Relaxed structures from a DFT study of these cases:
- a 2-atom Mn cluster on bare TiC(100)
- a single Mn adatom on bare TiC(100)
- a 3-atom Mn cluster on bare TiC(100)
- a 4-atom Mn cluster on bare TiC(100)
- a 5-atom Mn cluster on bare TiC(100)
- a 6-atom Mn cluster on bare TiC(100)

They can include metastable forms and reference structures, such as a clean host or a free molecule. Learned potentials proposed many of the starting structures, and made any amorphous part.

A slab (C52Mn6Ti52, net moment 9 μB), relaxed in r2SCAN+rVV10 with the first 52 atoms held:
110
Lattice="11.0156 0 0 0 11.0156 0 0 0 25" pbc="T T F"
C 0 0 2
Ti 2.118 0.424 2
C 4.237 0.847 2
Ti 6.355 1.271 2
C 8.474 1.695 2
Ti 10.592 2.118 2
C 1.695 2.542 2
Ti 3.813 2.966 2
C 5.932 3.389 2
Ti 8.05 3.813 2
C 10.168 4.237 2
Ti 1.271 4.66 2
C 3.389 5.084 2
Ti 5.508 5.508 2
C 7.626 5.932 2
Ti 9.745 6.355 2
C 0.847 6.779 2
Ti 2.966 7.202 2
C 5.084 7.626 2
Ti 7.202 8.05 2
C 9.321 8.474 2
Ti 0.424 8.897 2
C 2.542 9.321 2
Ti 4.66 9.745 2
C 6.779 10.168 2
Ti 8.897 10.592 2
Ti 0 0 4.16
C 2.118 0.424 4.16
Ti 4.237 0.847 4.16
C 6.355 1.271 4.16
Ti 8.474 1.695 4.16
C 10.592 2.118 4.16
Ti 1.695 2.542 4.16
C 3.813 2.966 4.16
Ti 5.932 3.389 4.16
C 8.05 3.813 4.16
Ti 10.168 4.237 4.16
C 1.271 4.66 4.16
Ti 3.389 5.084 4.16
C 5.508 5.508 4.16
Ti 7.626 5.932 4.16
C 9.745 6.355 4.16
Ti 0.847 6.779 4.16
C 2.966 7.202 4.16
Ti 5.084 7.626 4.16
C 7.202 8.05 4.16
Ti 9.321 8.474 4.16
C 0.424 8.897 4.16
Ti 2.542 9.321 4.16
C 4.66 9.745 4.16
Ti 6.779 10.168 4.16
C 8.897 10.592 4.16
C 11.008 0.006 6.328
Ti 2.117 0.437 6.29
C 4.238 0.848 6.337
Ti 6.356 1.275 6.291
C 8.469 1.696 6.318
Ti 10.586 2.119 6.285
C 1.694 2.54 6.325
Ti 3.818 2.964 6.288
C 5.934 3.391 6.319
Ti 8.049 3.814 6.292
C 10.165 4.24 6.328
Ti 1.27 4.653 6.281
C 3.396 5.081 6.324
Ti 5.513 5.503 6.29
C 7.635 5.932 6.334
Ti 9.739 6.351 6.283
C 0.844 6.772 6.32
Ti 2.98 7.191 6.286
C 5.09 7.625 6.338
Ti 7.203 8.048 6.297
C 9.32 8.469 6.339
Ti 0.409 8.896 6.299
C 2.545 9.322 6.318
Ti 4.672 9.748 6.296
C 6.773 10.169 6.332
Ti 8.889 10.599 6.286
Ti 2.537 9.322 8.329
Ti 10.957 0.034 8.392
Ti 4.272 0.891 8.416
Ti 8.46 1.704 8.392
Ti 1.686 2.568 8.392
Ti 5.943 3.392 8.394
Ti 10.161 4.204 8.393
Ti 3.409 5.042 8.388
Ti 7.617 5.917 8.408
Ti 0.866 6.727 8.362
Ti 5.129 7.596 8.42
Ti 9.28 8.506 8.411
Ti 6.799 10.183 8.403
C 6.359 1.284 8.505
C 10.576 2.126 8.506
C 3.823 2.972 8.504
C 8.046 3.804 8.504
C 1.274 4.64 8.502
C 5.524 5.501 8.511
C 2.972 7.165 8.531
C 7.209 8.05 8.509
C 0.411 8.916 8.515
C 8.879 10.601 8.498
C 2.109 0.452 8.551
C 9.735 6.331 8.634
C 4.681 9.747 8.592
Mn 2.081 0.178 10.485
Mn 2.797 7.358 10.481
Mn 0.727 8.881 10.456
Mn 4.2 9.637 10.538
Mn 10.309 6.689 10.559
Mn 2.379 9.267 12.41

A slab (C52Mn6Ti52, net moment 8.8 μB), relaxed in RPBE with the first 52 atoms held:
110
Lattice="11.0156 0 0 0 11.0156 0 0 0 25" pbc="T T F"
C 0 0 2
Ti 2.118 0.424 2
C 4.237 0.847 2
Ti 6.355 1.271 2
C 8.474 1.695 2
Ti 10.592 2.118 2
C 1.695 2.542 2
Ti 3.813 2.966 2
C 5.932 3.389 2
Ti 8.05 3.813 2
C 10.168 4.237 2
Ti 1.271 4.66 2
C 3.389 5.084 2
Ti 5.508 5.508 2
C 7.626 5.932 2
Ti 9.745 6.355 2
C 0.847 6.779 2
Ti 2.966 7.202 2
C 5.084 7.626 2
Ti 7.202 8.05 2
C 9.321 8.474 2
Ti 0.424 8.897 2
C 2.542 9.321 2
Ti 4.66 9.745 2
C 6.779 10.168 2
Ti 8.897 10.592 2
Ti 0 0 4.16
C 2.118 0.424 4.16
Ti 4.237 0.847 4.16
C 6.355 1.271 4.16
Ti 8.474 1.695 4.16
C 10.592 2.118 4.16
Ti 1.695 2.542 4.16
C 3.813 2.966 4.16
Ti 5.932 3.389 4.16
C 8.05 3.813 4.16
Ti 10.168 4.237 4.16
C 1.271 4.66 4.16
Ti 3.389 5.084 4.16
C 5.508 5.508 4.16
Ti 7.626 5.932 4.16
C 9.745 6.355 4.16
Ti 0.847 6.779 4.16
C 2.966 7.202 4.16
Ti 5.084 7.626 4.16
C 7.202 8.05 4.16
Ti 9.321 8.474 4.16
C 0.424 8.897 4.16
Ti 2.542 9.321 4.16
C 4.66 9.745 4.16
Ti 6.779 10.168 4.16
C 8.897 10.592 4.16
Ti 2.116 0.423 6.319
Ti 6.353 1.282 6.322
Ti 10.594 2.122 6.32
Ti 3.802 2.97 6.301
C 5.929 3.399 6.341
Ti 8.06 3.819 6.303
Ti 1.273 4.661 6.32
Ti 5.505 5.513 6.313
Ti 9.748 6.351 6.322
C 0.849 6.778 6.347
Ti 2.959 7.204 6.316
Ti 7.207 8.042 6.315
Ti 0.425 8.896 6.318
Ti 4.647 9.737 6.311
C 6.781 10.162 6.328
Ti 8.911 10.59 6.31
C 4.223 0.848 6.36
C 8.486 1.702 6.361
C 1.698 2.546 6.361
C 10.164 4.24 6.362
C 3.384 5.076 6.359
C 7.631 5.928 6.369
C 5.082 7.629 6.367
C 9.323 8.477 6.369
C 2.544 9.318 6.361
C 11.013 11.014 6.361
Ti 5.916 3.449 8.41
Ti 0.852 6.775 8.443
Ti 6.78 10.164 8.366
Ti 0.029 0.001 8.458
Ti 4.165 0.839 8.46
C 6.354 1.273 8.469
Ti 8.543 1.714 8.463
Ti 1.669 2.547 8.461
Ti 10.2 4.253 8.464
Ti 3.366 5.107 8.455
Ti 7.637 5.931 8.466
Ti 5.042 7.59 8.458
Ti 9.379 8.449 8.463
Ti 2.51 9.306 8.463
C 2.095 0.42 8.566
C 10.615 2.128 8.568
C 1.261 4.667 8.579
C 5.493 5.523 8.564
C 9.763 6.362 8.577
C 2.957 7.191 8.576
C 7.21 8.02 8.646
C 0.435 8.891 8.577
C 3.794 2.973 8.743
C 8.064 3.829 8.743
C 4.634 9.744 8.718
C 8.92 10.599 8.718
Mn 6.367 1.203 10.308
Mn 4.528 2.756 10.647
Mn 7.127 8.41 10.557
Mn 5.283 10.118 10.595
Mn 8.178 10.697 10.598
Mn 7.47 3.342 10.653

A slab (C52Mn6Ti52, net moment 8.5 μB), relaxed in PBEsol with the first 52 atoms held:
110
Lattice="11.0156 0 0 0 11.0156 0 0 0 25" pbc="T T F"
C 0 0 2
Ti 2.118 0.424 2
C 4.237 0.847 2
Ti 6.355 1.271 2
C 8.474 1.695 2
Ti 10.592 2.118 2
C 1.695 2.542 2
Ti 3.813 2.966 2
C 5.932 3.389 2
Ti 8.05 3.813 2
C 10.168 4.237 2
Ti 1.271 4.66 2
C 3.389 5.084 2
Ti 5.508 5.508 2
C 7.626 5.932 2
Ti 9.745 6.355 2
C 0.847 6.779 2
Ti 2.966 7.202 2
C 5.084 7.626 2
Ti 7.202 8.05 2
C 9.321 8.474 2
Ti 0.424 8.897 2
C 2.542 9.321 2
Ti 4.66 9.745 2
C 6.779 10.168 2
Ti 8.897 10.592 2
Ti 0 0 4.16
C 2.118 0.424 4.16
Ti 4.237 0.847 4.16
C 6.355 1.271 4.16
Ti 8.474 1.695 4.16
C 10.592 2.118 4.16
Ti 1.695 2.542 4.16
C 3.813 2.966 4.16
Ti 5.932 3.389 4.16
C 8.05 3.813 4.16
Ti 10.168 4.237 4.16
C 1.271 4.66 4.16
Ti 3.389 5.084 4.16
C 5.508 5.508 4.16
Ti 7.626 5.932 4.16
C 9.745 6.355 4.16
Ti 0.847 6.779 4.16
C 2.966 7.202 4.16
Ti 5.084 7.626 4.16
C 7.202 8.05 4.16
Ti 9.321 8.474 4.16
C 0.424 8.897 4.16
Ti 2.542 9.321 4.16
C 4.66 9.745 4.16
Ti 6.779 10.168 4.16
C 8.897 10.592 4.16
C 6.78 10.162 6.248
Ti 2.114 0.423 6.27
C 4.22 0.849 6.3
Ti 6.352 1.286 6.259
C 8.489 1.704 6.301
Ti 10.597 2.123 6.271
C 1.698 2.546 6.309
Ti 3.801 2.971 6.264
C 5.929 3.401 6.277
Ti 8.06 3.821 6.266
C 10.165 4.24 6.311
Ti 1.273 4.66 6.275
C 3.385 5.076 6.309
Ti 5.505 5.515 6.268
C 7.631 5.929 6.32
Ti 9.748 6.35 6.278
C 0.849 6.777 6.297
Ti 2.958 7.202 6.271
C 5.082 7.628 6.315
Ti 7.207 8.04 6.269
C 9.323 8.475 6.318
Ti 0.425 8.895 6.272
C 2.542 9.316 6.308
Ti 4.646 9.734 6.27
Ti 8.914 10.589 6.269
C -0.001 11.013 6.308
Ti 6.779 10.173 8.243
C 6.355 1.272 8.344
Ti 5.916 3.45 8.31
Ti 0.032 0.002 8.364
Ti 4.162 0.837 8.353
Ti 8.546 1.714 8.355
Ti 1.671 2.545 8.37
Ti 10.2 4.25 8.373
Ti 3.368 5.106 8.366
Ti 7.636 5.929 8.381
Ti 0.852 6.772 8.352
Ti 5.037 7.587 8.371
Ti 9.382 8.447 8.375
Ti 2.507 9.305 8.369
C 2.097 0.418 8.462
C 10.615 2.126 8.465
C 1.262 4.665 8.474
C 5.493 5.527 8.466
C 9.761 6.361 8.476
C 2.958 7.191 8.472
C 0.434 8.89 8.472
C 3.802 2.965 8.624
C 8.059 3.821 8.625
C 7.208 8.028 8.553
C 4.636 9.75 8.589
C 8.916 10.604 8.586
Mn 6.381 1.123 10.125
Mn 7.095 8.585 10.348
Mn 4.621 2.689 10.442
Mn 7.41 3.241 10.449
Mn 5.337 10.119 10.371
Mn 8.131 10.679 10.374

A slab (C52Mn6Ti52, net moment 9.3 μB), relaxed in RPBE with the first 52 atoms held:
110
Lattice="11.0156 0 0 0 11.0156 0 0 0 25" pbc="T T F"
C 0 0 2
Ti 2.118 0.424 2
C 4.237 0.847 2
Ti 6.355 1.271 2
C 8.474 1.695 2
Ti 10.592 2.118 2
C 1.695 2.542 2
Ti 3.813 2.966 2
C 5.932 3.389 2
Ti 8.05 3.813 2
C 10.168 4.237 2
Ti 1.271 4.66 2
C 3.389 5.084 2
Ti 5.508 5.508 2
C 7.626 5.932 2
Ti 9.745 6.355 2
C 0.847 6.779 2
Ti 2.966 7.202 2
C 5.084 7.626 2
Ti 7.202 8.05 2
C 9.321 8.474 2
Ti 0.424 8.897 2
C 2.542 9.321 2
Ti 4.66 9.745 2
C 6.779 10.168 2
Ti 8.897 10.592 2
Ti 0 0 4.16
C 2.118 0.424 4.16
Ti 4.237 0.847 4.16
C 6.355 1.271 4.16
Ti 8.474 1.695 4.16
C 10.592 2.118 4.16
Ti 1.695 2.542 4.16
C 3.813 2.966 4.16
Ti 5.932 3.389 4.16
C 8.05 3.813 4.16
Ti 10.168 4.237 4.16
C 1.271 4.66 4.16
Ti 3.389 5.084 4.16
C 5.508 5.508 4.16
Ti 7.626 5.932 4.16
C 9.745 6.355 4.16
Ti 0.847 6.779 4.16
C 2.966 7.202 4.16
Ti 5.084 7.626 4.16
C 7.202 8.05 4.16
Ti 9.321 8.474 4.16
C 0.424 8.897 4.16
Ti 2.542 9.321 4.16
C 4.66 9.745 4.16
Ti 6.779 10.168 4.16
C 8.897 10.592 4.16
Ti 2.115 0.437 6.314
Ti 6.356 1.273 6.32
C 8.469 1.696 6.346
Ti 10.586 2.12 6.313
Ti 3.817 2.964 6.314
C 5.934 3.392 6.346
Ti 8.05 3.816 6.32
Ti 1.27 4.652 6.308
Ti 5.514 5.502 6.316
Ti 9.738 6.352 6.305
C 0.843 6.769 6.345
Ti 2.98 7.19 6.311
Ti 7.204 8.049 6.327
Ti 0.408 8.896 6.326
C 2.548 9.322 6.335
Ti 4.673 9.748 6.309
Ti 8.889 10.599 6.313
C 11.007 0.007 6.355
C 4.238 0.846 6.369
C 1.694 2.539 6.352
C 10.164 4.241 6.359
C 3.397 5.081 6.351
C 7.636 5.932 6.364
C 5.089 7.627 6.371
C 9.318 8.469 6.369
C 6.771 10.169 6.364
Ti 8.457 1.707 8.443
Ti 1.685 2.571 8.444
Ti 5.944 3.392 8.444
Ti 3.411 5.035 8.442
Ti 0.86 6.716 8.413
Ti 2.541 9.32 8.366
Ti 10.949 0.041 8.451
Ti 4.272 0.898 8.473
Ti 10.161 4.204 8.455
Ti 7.617 5.917 8.467
Ti 5.136 7.589 8.47
Ti 9.277 8.506 8.472
Ti 6.797 10.184 8.466
C 2.11 0.45 8.634
C 6.357 1.284 8.575
C 10.575 2.128 8.579
C 3.823 2.969 8.579
C 8.045 3.806 8.576
C 1.275 4.635 8.568
C 5.526 5.502 8.582
C 2.973 7.163 8.619
C 7.206 8.05 8.579
C 0.415 8.915 8.558
C 8.875 10.601 8.574
C 4.676 9.744 8.739
C 9.741 6.34 8.752
Mn 0.768 8.863 10.439
Mn 2.053 0.067 10.512
Mn 2.72 7.455 10.514
Mn 10.349 6.76 10.637
Mn 4.054 9.633 10.614
Mn 2.182 9.243 12.49

A slab (C52Mn6Ti52, net moment 8.9 μB), relaxed in PBEsol with the first 52 atoms held:
110
Lattice="11.0156 0 0 0 11.0156 0 0 0 25" pbc="T T F"
C 0 0 2
Ti 2.118 0.424 2
C 4.237 0.847 2
Ti 6.355 1.271 2
C 8.474 1.695 2
Ti 10.592 2.118 2
C 1.695 2.542 2
Ti 3.813 2.966 2
C 5.932 3.389 2
Ti 8.05 3.813 2
C 10.168 4.237 2
Ti 1.271 4.66 2
C 3.389 5.084 2
Ti 5.508 5.508 2
C 7.626 5.932 2
Ti 9.745 6.355 2
C 0.847 6.779 2
Ti 2.966 7.202 2
C 5.084 7.626 2
Ti 7.202 8.05 2
C 9.321 8.474 2
Ti 0.424 8.897 2
C 2.542 9.321 2
Ti 4.66 9.745 2
C 6.779 10.168 2
Ti 8.897 10.592 2
Ti 0 0 4.16
C 2.118 0.424 4.16
Ti 4.237 0.847 4.16
C 6.355 1.271 4.16
Ti 8.474 1.695 4.16
C 10.592 2.118 4.16
Ti 1.695 2.542 4.16
C 3.813 2.966 4.16
Ti 5.932 3.389 4.16
C 8.05 3.813 4.16
Ti 10.168 4.237 4.16
C 1.271 4.66 4.16
Ti 3.389 5.084 4.16
C 5.508 5.508 4.16
Ti 7.626 5.932 4.16
C 9.745 6.355 4.16
Ti 0.847 6.779 4.16
C 2.966 7.202 4.16
Ti 5.084 7.626 4.16
C 7.202 8.05 4.16
Ti 9.321 8.474 4.16
C 0.424 8.897 4.16
Ti 2.542 9.321 4.16
C 4.66 9.745 4.16
Ti 6.779 10.168 4.16
C 8.897 10.592 4.16
C 11.005 0.009 6.303
Ti 2.114 0.438 6.268
C 4.238 0.846 6.318
Ti 6.355 1.273 6.273
C 8.468 1.697 6.294
Ti 10.585 2.121 6.269
C 1.694 2.538 6.303
Ti 3.817 2.963 6.269
C 5.934 3.392 6.295
Ti 8.051 3.817 6.274
C 10.164 4.241 6.308
Ti 1.271 4.649 6.261
C 3.398 5.078 6.299
Ti 5.515 5.501 6.271
C 7.636 5.932 6.312
Ti 9.739 6.354 6.272
C 0.845 6.766 6.283
Ti 2.982 7.188 6.261
C 5.091 7.626 6.317
Ti 7.203 8.05 6.279
C 9.315 8.47 6.312
Ti 0.405 8.897 6.269
C 2.548 9.323 6.252
Ti 4.671 9.748 6.268
C 6.771 10.17 6.311
Ti 8.888 10.601 6.266
Ti 2.534 9.318 8.246
Ti 8.456 1.71 8.349
Ti 0.87 6.706 8.309
Ti 10.944 0.045 8.364
Ti 4.269 0.897 8.382
Ti 1.684 2.571 8.357
Ti 5.944 3.392 8.351
Ti 10.163 4.206 8.365
Ti 3.413 5.031 8.352
Ti 7.618 5.918 8.374
Ti 5.137 7.586 8.379
Ti 9.273 8.511 8.377
C 0.407 8.914 8.427
Ti 6.799 10.186 8.371
C 2.106 0.441 8.54
C 6.355 1.284 8.469
C 10.576 2.127 8.471
C 3.822 2.969 8.473
C 8.047 3.807 8.469
C 1.281 4.631 8.462
C 5.527 5.503 8.476
C 2.973 7.164 8.493
C 7.205 8.052 8.474
C 8.872 10.604 8.466
C 9.751 6.347 8.632
C 4.671 9.742 8.621
Mn 0.815 8.827 10.21
Mn 2.695 7.609 10.277
Mn 2.091 10.883 10.317
Mn 10.396 6.86 10.437
Mn 3.965 9.576 10.39
Mn 2.102 9.153 12.22
